| formula | space group | functional | remark | result |
|---|---|---|---|---|
| SrAg3Al2 | Pnma | r2SCAN | - | plasma frequency 3.47 eV; rms Fermi velocity ⟨v_F²⟩^(1/2) 4.80 ×10⁵ m/s; ρλ 20.9 ×10⁻¹⁶ Ω m²; smallest intraband plasma frequency 3.16 eV; largest intraband plasma frequency 3.98 eV; ρλ along the most favorable axis 16.5 ×10⁻¹⁶ Ω m² |
| LiPt2CdH | P4/mmm, #123 | r2SCAN | - | bulk resistivity times mean free path along the axis where the product is largest 11.9 ×10⁻¹⁶ Ω m² |
| La3SbN | Cmmm, #65 | r2SCAN+rVV10 | - | D(EF) 0.60 per eV per atom |
| Ba2Sr3Al9 | R-3m, #166 | r2SCAN | - | 5d-projected local density of states at the Fermi level per eV per barium atom 0.62; 4d-projected local density of states at the Fermi level per eV per strontium atom 0.46; 3p-projected local density of states at the Fermi level per eV per aluminum atom 0.40 |
| ordered Hf2FeAs0.5P0.5 | Pm, #6 | r2SCAN | - | theoretical energy band gap 0.00 eV |
| Tl2RuBr6 | P4/mnc, #128 | r2SCAN+rVV10 | - | maximum integrated spin magnetization within an atomic sphere 1.33 μ_B; energy by which the best altermagnetic configuration is favored over the best non-altermagnetic one -18 meV per magnetic atom |
| La2YAl3 | Cmmm, #65 | r2SCAN | - | bulk resistivity times mean free path along the axis where the product is largest 35.0 ×10⁻¹⁶ Ω m² |
| Sc3RhGa2AlGe2 | Amm2, #38 | r2SCAN | - | volume per atom 17.2 Å³ per atom |
| Y2Sc2BiSb | I4mm | r2SCAN+rVV10 | - | average interband dielectric loss factor ε″ over the 800–2500 nm band 16 |
| C18H48GeSi4 | R3, #146 | r2SCAN+rVV10 | - | bulk elastic modulus 10 GPa |
| Pt2Se3S | P-3m1 | r2SCAN+rVV10 | - | bulk elastic modulus 46 GPa |
| YAgAu | P4/nmm, #129 | r2SCAN | - | formation energy -0.65 eV atom⁻¹ |
| HfCoRh2 | P4/mmm, #123 | r2SCAN | - | real part of the dielectric function at 633 nm 15; ε2 at 633 nm 19 |
| Ru2SbTe3 | Pm, #6 | r2SCAN | - | 4d-projected local density of states at the Fermi level per eV per ruthenium atom 0.42; 5s-projected local density of states at the Fermi level per eV per antimony atom 0.013; 5p-projected local density of states at the Fermi level per eV per antimony atom 0.24; 5s-projected local density of states at the Fermi level per eV per tellurium atom 0.008; 5p-projected local density of states at the Fermi level per eV per tellurium atom 0.16 |
| Sr2ScGaTe5 | Cmc2_1, #36 | HSE06 | - | theoretical energy band gap 1.31 eV |
| LiSnF5 | C2/c | r2SCAN | - | volume per atom 14.2 Å³ per atom |
| LaHfPd2 | P4/mmm, #123 | r2SCAN | - | optical absorption per unit volume of a small spherical particle in water between 400 and 700 nm 21 μm²/μm³; optical absorption per unit volume of a small spherical particle in water between 700 and 1350 nm 6.9 μm²/μm³ |
| Cs2KCoF6 | Immm | r2SCAN+U | - | shortest Co–F bond length 1.92 Å; shortest K–F bond length 2.57 Å; shortest Cs–F bond length 3.18 Å |
| NaAgPdSe2 | Cmc2_1, #36 | r2SCAN | - | volume per atom 20.9 Å³ per atom |
| Rb2AgBrCl3 | Amm2, #38 | r2SCAN+rVV10 shifted to the HSE06 gap | - | theoretical E_onset − Eg 0.07 eV; direct absorption edge (α = 10 μm⁻¹) 1.60 eV; α_direct at λ = 589 nm 0.00 per μm; ideal solar cell efficiency for a 0.5 μm thick absorber with direct absorption only 15.0 % |
| SrCaGaAl | Amm2 | r2SCAN | - | formation energy -0.37 eV atom⁻¹ |
| Sr2YCo2GaO7 | Ima2, #46 | r2SCAN+U | - | net spin moment 0.00 Bohr magnetons per atom |
| ZrRh4Si2 | Pnma, #62 | r2SCAN | - | theoretical energy band gap 0.00 eV |
| K3La2ErSe6 | C2/m | r2SCAN+rVV10 | 4f levels left out | theoretical energy band gap 2.49 eV |